Calculated properties

HSE06 gives rhombohedral CdLuPO (No. 166) (lattice parameters set to LuZnPO values) a computed bandgap energy of 1.2 eV.